Simulation summary

Crystal, Case, Method, Remark, Result
bare (101) surface of anatase TiO2, "surface O atom (bonded to 2 Ti, and to Mo of the adsorbate; 0.3 Å above the adsorbate-free surface's top heavy atom) beside reacted MoOCl4 (split into Cl3MoO (on O and Ti) and Cl (on Ti)), adsorption density 0.86 nm⁻²", r2SCAN+rVV10, other products may be lower, length of the shortest oxygen–titanium bond 2.16 angstrom; longest O–Ti bond length 2.41 angstrom; oxygen–molybdenum bond distance to the adsorbate 1.78 angstrom
"O/TiN(111) (1 ML in bulk-continuation N sites, 1/3 of the O present as OH)", "surface O atom (bonded to 3 Ti; 0.1 Å below the adsorbate-free surface's top heavy atom) beside the adsorbed product of the step O-H* + MoO2Cl2 → O-MoO2Cl* + HCl, adsorption density 1.08 nm⁻²", r2SCAN+rVV10, an idealized termination; the product may have lower forms, length of the shortest oxygen–titanium bond 1.95 angstrom; longest O–Ti bond length 1.98 angstrom